First-principles data

With r2SCAN+rVV10, we obtain for Fm-3m LiCl(100) on Immm Rb2PtS2(001) a work of separation of 0.254 J m⁻², a shortest interatomic distance across the interface of 2.91 Å and an interface dipole potential step ΔV of 2.36 eV. Calculations on FeRh(110) [Pm-3m] deposited on ZnS(110) [F-43m] with r2SCAN+rVV10 (remark: this method failed a lab check: work of separation) yield a work of separation of 1.61 J m⁻². With r²SCAN, we obtain for a CoNi$_3$(1 0 0) slab [Pmma, orthorhombic] a surface energy γ of 2.2 J m⁻². Calculations on Ag(100) [Fm-3m] deposited on SnF$_4$(001) [I4/mmm], lattice match 2 with r2SCAN+rVV10 (remark: this method failed a lab check: work of separation) yield a work of separation of 0.548 J m⁻². With r2SCAN+rVV10 with HSE06 band edges, we obtain for ZnS(0001)A [P6$_3$mc] [4H polytype] with a La$_2$O$_3$(0001) [P-3m1] overlayer an E$_v$(La$_2$O$_3$) - E$_v$(ZnS) of -1.31 eV and an E$_c$(La$_2$O$_3$) - E$_c$(ZnS) of 0.525 eV. With HSE06 with spin–orbit coupling, we obtain for In$_x$Al$_{1-x}$As (x = 0.5)/GaAs$_{1-x}$Sb$_x$ (x = 0.375), (001) orientation, at the in-plane lattice constant of InP an E$_c$(GaAs$_{0.625}$Sb$_{0.375}$) - E$_c$(In$_{0.5}$Al$_{0.5}$As) of -0.139 eV, an E$_v$(In$_{0.5}$Al$_{0.5}$As) - E$_v$(GaAs$_{0.625}$Sb$_{0.375}$) of -0.653 eV, a computed bandgap of In$_{0.5}$Al$_{0.5}$As of 1.43 eV and a computed bandgap of GaAs$_{0.625}$Sb$_{0.375}$ of 0.637 eV. Calculations on ScS(100) [Fm-3m] deposited on MgS(100) [Fm-3m], lattice match 2 with r2SCAN+rVV10 yield a shortest interatomic distance across the interface of 3.11 Å and an interface dipole potential step ΔV of -0.0358 eV. Calculations on Fe(110) [Im-3m] deposited on KZnF$_3$(110) [Pm-3m], lattice match 2 with r2SCAN+rVV10 yield a shortest interatomic distance across the interface of 2.08 Å and an interface dipole potential step ΔV of 0.0600 eV. With r2SCAN+rVV10, we obtain for Pm-3m BaNbO3(110) on R-3 BaSnF6(01-12) (remark: this method failed a lab check: work of separation) a work of separation of 2.13 J m⁻². With r2SCAN+rVV10 with HSE06 band edges, we obtain for P41212 SiO2(100) on Cmcm La3TaO7(110) an E$_v$(SiO$_2$) - E$_v$(La$_3$TaO$_7$) of -1.78 eV and an E$_c$(SiO$_2$) - E$_c$(La$_3$TaO$_7$) of 0.848 eV. Calculations on SrZrO$_3$(101) [Pnma] deposited on HfO$_2$(001) [P4$_2$/nmc] with r2SCAN+rVV10 yield a work of separation of 1.81 J m⁻², a shortest interatomic distance across the interface of 2.00 Å and an interface dipole potential step ΔV of -0.862 eV. Calculations on Hf$_3$Ti$_5$C$_4$ [R3m, rhombohedral] with r²SCAN yield a B$_0$ of 146 GPa. With r2SCAN+rVV10 with HSE06 band edges, we obtain for Fm-3m CaF2(110) on P63mc GaN(11-20), fit 3 an E$_v$(CaF$_2$) - E$_v$(GaN) of -4.27 eV and an E$_c$(CaF$_2$) - E$_c$(GaN) of 2.02 eV. Calculations on the TiN(001)/CaWO$_4$(112) interface with r2SCAN+rVV10 (remark: this method failed a lab check: a work of adhesion's change between two substrates) yield a work of separation of 0.640 J m⁻², a min(W$_{sep}$, 2γ_metal) of 0.638 J m⁻² and a contact angle θ of 130 °. Calculations on the Pd(111)/polar orthorhombic hafnia-type HfO$_2$(210) interface with r2SCAN+rVV10 with HSE06 band edges yield a Schottky barrier height for electrons of 3.39 eV. With r2SCAN+rVV10 with HSE06 band edges, we obtain for ZrO$_2$(11-1) [P2$_1$/c] contacted by Au(100) [Fm-3m], lattice match 2 (remark: this method failed a lab check: a barrier's change between two metals on one substrate) a Schottky barrier height for electrons of 2.01 eV and a Schottky barrier height for holes of 3.19 eV. In experiments on Au on ZrO2, the Schottky barrier for electrons is 3.5 eV (ALD film on (100) Si, internal photoemission). With r2SCAN+rVV10, we obtain for GeO$_2$(101) [P4$_2$/mnm] deposited on Ca$_2$SnO$_4$(111) [Pbam] a work of separation of 1.41 J m⁻², a shortest interatomic distance across the interface of 1.88 Å and an interface dipole potential step ΔV of 2.48 eV. With a dielectric-dependent hybrid with spin–orbit coupling, we obtain for PbSnO3/SrSnO3 on BaSnO3(001) (remark: this method failed a lab check: barrier for electrons) an E$_c$(SrSnO$_3$) - E$_c$(PbSnO$_3$) of -0.0582 eV. With r2SCAN+rVV10, we obtain for 1L WSSe (Se side down) supported on NiSi$_2$(110) an unrelaxed separation energy per unit area of 0.353 J m⁻², a monolayer–substrate separation of 3.42 Å, a WF of the contact of 5.03 eV and a shift of the vacuum level caused by the 2D overlayer of 0.452 eV. Calculations on Hf$_3$Zr$_3$Os$_2$ [P4/mmm, tetragonal] with r²SCAN yield an average volume per atom of 20 A^3/atom. Calculations on ZnSb$_2$O$_6$(100) [P4$_2$/mnm] contacted by Ni$_3$Se$_2$(10-11) [R32] with r2SCAN+rVV10 with HSE06 band edges (remark: this method failed a lab check: a barrier's change between two metals on one substrate) yield a Schottky barrier height for electrons of -0.178 eV and a Schottky barrier height for holes of 2.99 eV. With a dielectric-dependent hybrid with spin–orbit coupling, we obtain for the BiAl0.5Sc0.5O3/sodium antimonate heterojunction grown on SrTiO3(001) (remark: this method failed a lab check: barrier for electrons) an E$_c$(NaSbO$_3$) - E$_c$(BiAl$_{0.5}$Sc$_{0.5}$O$_3$) of -1.51 eV. With r2SCAN+rVV10, we obtain for Au(100) [Fm-3m] deposited on CsPbBr$_3$(010) [Pnma] (remark: this method failed a lab check: work of separation) a work of separation of 0.682 J m⁻². With r2SCAN+rVV10 with HSE06 band edges, we obtain for MgS(100) [Fm-3m] with a NaF(100) [Fm-3m] overlayer an E$_v$(NaF) - E$_v$(MgS) of -4.54 eV and an E$_c$(NaF) - E$_c$(MgS) of 0.457 eV. With r2SCAN+rVV10 with HSE06 band edges, we obtain for BaSnO$_3$(100) [Pm-3m] contacted by TaC(100) [Fm-3m] (remark: this method failed a lab check: a barrier's change between two metals on one substrate) a Schottky barrier height for electrons of -0.727 eV and a Schottky barrier height for holes of 3.31 eV. With r2SCAN+rVV10, we obtain for TiRe(100) [Pm-3m] deposited on MgO(100) [Fm-3m], lattice match 2 a shortest interatomic distance across the interface of 2.23 Å and an interface dipole potential step ΔV of 2.39 eV. Calculations on Sc$_3$P [Pnma, orthorhombic] with r²SCAN yield a computed electronic band gap of 0.0 eV. Calculations on CoAl(110) [Pm-3m] deposited on MnAl(201) [P4/mmm], lattice match 2 with r2SCAN+rVV10 yield a work of separation of 3.65 J m⁻², a shortest interatomic distance across the interface of 2.44 Å and a contact potential difference Φ(CoAl) − Φ(MnAl) of 0.755 eV. With r2SCAN+rVV10, we obtain for In(110) [I4/mmm] deposited on Sr$_3$SiO(010) [Pnma], lattice match 2 a shortest interatomic distance across the interface of 2.14 Å and an interface dipole potential step ΔV of 1.92 eV. Calculations on Pm-3m BaSnO3(100) on P63mc CdS(10-10) with r2SCAN+rVV10 yield a work of separation of 0.873 J m⁻², a shortest interatomic distance across the interface of 2.25 Å and an interface dipole potential step ΔV of -1.35 eV. Calculations on Pd8Ge [I4/mmm] with r²SCAN yield a B$_0$ of 183 GPa. With r²SCAN, we obtain for ScAl$_7$O$_{12}$ [R-3, rhombohedral] a heat of formation of -3.3 eV per atom.